Simulation summary

| formula | symmetry | case | functional | remark | result |
|---|---|---|---|---|---|
| PdAu3Ga6 | P3m1 | - | DFT-PBEsol | - | average nearest-neighbor distance 2.581 Å; lattice parameter a 4.020 Å; lattice parameter c 13.03 Å; d_avg (Ga site to first-shell neighbours) 2.799 Å |
| Cd3GeO4 | P1 | - | HSE06+BSE | - | median energy of optical transitions 4.465 eV |
| CaCd2SSe2 | Imm2 | - | BEEF-vdW | - | me* 0.18 m₀ |
| Sc4Sb2BiP | P-3m1 | - | MACE-MPA-0 (machine-learned potential) | - | Hill-averaged shear modulus GH 40.25 GPa; E_Hill 101.2 GPa; single-crystal elastic constant C11 109.9 GPa; single-crystal elastic constant C12 38.69 GPa; single-crystal elastic constant C13 55.62 GPa; single-crystal elastic constant C33 106.0 GPa |
| BaCuPSe4 | I-4 | - | SevenNet-l3i5 (machine-learned potential) | without LO-TO splitting | maximum zone-center phonon frequency (no LO-TO splitting) 373 cm^-1 |
| BaSrCo4O8 | P-31m | on the lattice of BaSrFe4O8 | DFT-HSE06 | - | magnetic moment 1.14 μ_B/atom |
| MgHg3SSe3 | P3m1 | - | PET-OMat-S (machine-learned potential) | - | bulk modulus 44 GPa |
| BaHfAsPO8 | Cm | +2.4% biaxial strain in the (100) plane | DFT-PBEsol | doubtful | me* 0.73 m₀ |